Calculated properties

ThNpCN (#129) by r²SCAN => B0 161 GPa
Li₂PdO₂ (#71) by r2SCAN+rVV10 => B0 105 GPa